With r2SCAN+U, we obtain for GaNbO4 (I41md) (remark: with a line 83% as strong at 278 cm⁻¹) a position of the strongest IR band of 174 cm-1.